Simulation summary

zinc-blende GaAs (F-43m), Sb on Ga's site, net spin 0 μB at charge +2 and 1 μB at charge +1 by DD-r2SCAN + one-dimensional multiphonon theory with HSE06 coupling (remark: other routes probably dominate; such values missed their lab check badly, and real capture can be far faster) → direct multiphonon capture cross-section at 300 K (hole capture at charge +1) 2.4e-22 cm²
4H-SiC (P63mc), P on C's site next to P on Si's site, on the hexagonal site of C and the quasi-cubic site of Si, net spin 1 μB at charge +1 and 0 μB at charge 0 by r2SCAN + one-dimensional multiphonon theory with HSE06 coupling (remark: one charge is never the lowest (negative U); near or past the s-wave limit, so it only shows fast capture; such values missed their lab check badly, and real capture can be far faster) → direct multiphonon capture cross-section at 300 K (electron capture at charge +1) 2.5e-13 cm²
cubic Y2O3 (Ia-3), Zn on Y's site, on the Y site with 6 O neighbours at a mean 2.28 Å, net spin 1 μB at charge -2 and 0 μB at charge -3 by r2SCAN + one-dimensional multiphonon theory with HSE06 coupling (remark: it has rearranged away from the named sites; one charge is never the lowest (negative U); such values missed their lab check badly, and real capture can be far faster) → direct multiphonon capture cross-section at 300 K (electron capture at charge -2) 4.4e-21 cm²
aluminum nitride, defect pair of a missing nitrogen atom and a silicon atom occupying an aluminum lattice site, total magnetic moment 1 μB for q = -1 and 0 μB for q = -2, metastable configuration at q = -2 by DD-r2SCAN + one-dimensional multiphonon theory with HSE06 coupling (remark: one charge is never the lowest (negative U); a lower electronic state was found; depends on where the coupling is taken; such values missed their lab check badly, and real capture can be far faster) → direct multiphonon capture cross-section at 300 K (electron capture at charge -1) 9.6e-20 cm²
alpha-alumina, nitrogen atom occupying an oxygen lattice site, N↑ − N↓ equivalent to 0 μB at q = +1 and 1 μB at q = 0 by DD-r2SCAN + one-dimensional multiphonon theory with HSE06 coupling (remark: the spin is unsure; a lower electronic state was found; one vibration describes it poorly; from an extrapolated curve; other routes probably dominate; such values missed their lab check badly, and real capture can be far faster) → direct multiphonon capture cross-section at 300 K (electron capture at charge +1) 9.3e-17 cm²
antiferrodistortive strontium titanate, cobalt atom occupying a titanium lattice site, N↑ − N↓ equivalent to 2 μB at q = +1 and 1 μB at q = 0 by r2SCAN + one-dimensional multiphonon theory with HSE06 coupling (remark: the same atoms are lower as another defect; the spin is unsure; depends on the cell's size; may include a distortion of the host itself; from an extrapolated curve; other routes probably dominate; such values missed their lab check badly, and real capture can be far faster) → direct multiphonon capture cross-section at 300 K (electron capture at charge +1) 5.1e-22 cm²
wurtzite GaN (P63mc), Fe on Ga's site next to interstitial N, net spin 3 μB at charge +1 and 4 μB at charge 0, in a metastable form at charge +1 by HISS + one-dimensional multiphonon theory with HSE06 coupling (remark: may be a broken-symmetry spin state; the carrier changes its orbital on the way; from an extrapolated curve; other routes probably dominate; such values missed their lab check badly, and real capture can be far faster) → direct multiphonon capture cross-section at 300 K (electron capture at charge +1) 2.8e-23 cm²
o-hafnium oxide (Pca2_1), tungsten atom occupying a hafnium lattice site, N↑ − N↓ equivalent to 1 μB at q = +1 and 2 μB at q = 0 by r2SCAN + one-dimensional multiphonon theory with HSE06 coupling (remark: from an extrapolated curve; other routes probably dominate; such values missed their lab check badly, and real capture can be far faster) → direct multiphonon capture cross-section at 300 K (hole capture at charge 0) 3.2e-24 cm²